Calculated properties

Q: What does r2SCAN give for Zr-site Lu (Lu_Zr) (6-fold site) in hexagonal ZrO (site fraction 1/18)?
A: The D(E) averaged from about 0.4 eV below to about 0.4 eV above EF is 0.128 states/eV per atom.

Task: estimate the HSE06 result for the neutral H interstitial (Hᵢ) in cubic Sn₃SrBa₄O₁₂ (Im3̄m) (40-atom supercell) (remark: doubtful: a missing or small moment may come from starting with too little spin, or none).
Answer: D(E) averaged from about 0.4 eV below to about 0.4 eV above EF 0.618 states/eV per atom

Task: estimate the r2SCAN result for orthorhombic NiHf₂Si₃ (Fmmm).
Answer: D(E) averaged from about 0.4 eV below to about 0.4 eV above EF 0.240 states/eV per atom

Q: What does optPBE-vdW give for monoclinic AuTi₁₀Sb₅ (C2)?
A: The D(E) averaged from about 0.4 eV below to about 0.4 eV above EF is 0.982 states/eV per atom.

Task: estimate the r2SCAN+SOC result for neutral antisite Zn on the Al sublattice (Zn_Al) (6-fold site) in rhombohedral Al₇Zn₂Y₃ (R3̄m) (48-atom supercell).
Answer: D(E) averaged from about 0.4 eV below to about 0.4 eV above EF 0.310 states/eV per atom

Task: estimate the r2SCAN result for W-site Ta (Ta_W) in tetragonal Cr₂WV (P4/mmm) (site fraction 1/8).
Answer: D(E) averaged from about 0.4 eV below to about 0.4 eV above EF 0.632 states/eV per atom

Task: estimate the PBEsol result for a neutral La vacancy defect (v_La) (13-fold site) in tetragonal Ni₃La₄Sb₈ (P4̄m2) (30-atom supercell).
Answer: D(E) averaged from about 0.4 eV below to about 0.4 eV above EF 0.612 states/eV per atom

Task: estimate the r2SCAN result for neutral antisite Al on the Au sublattice (Al_Au) (13-fold site) in triclinic Al₂Au₈Mg (P1̄) (33-atom supercell).
Answer: D(E) averaged from about 0.4 eV below to about 0.4 eV above EF 0.223 states/eV per atom

Task: estimate the HSE06 result for tetragonal Ta₃Si₂ (P4/mbm).
Answer: D(E) averaged from about 0.4 eV below to about 0.4 eV above EF 0.408 states/eV per atom

Task: estimate the optB88-vdW result for a neutral Pd vacancy defect (v_Pd) (next to 2 Cu, 7 Pd and 3 Sn) in monoclinic SnCuPd₄ (C2/m) (36-atom supercell).
Answer: D(E) averaged from about 0.4 eV below to about 0.4 eV above EF 0.459 states/eV per atom

Q: What does HSE06 give for Te-site P (P_Te) (site 1 of 2) in triclinic Sc₆As₂Te₃Se (P1̄) (site fraction 1/9)?
A: The D(E) averaged from about 0.4 eV below to about 0.4 eV above EF is 0.362 states/eV per atom.

Task: estimate the EV93 result for tetragonal Sn₃Nb₄ (I4/mmm).
Answer: D(E) averaged from about 0.4 eV below to about 0.4 eV above EF 0.574 states/eV per atom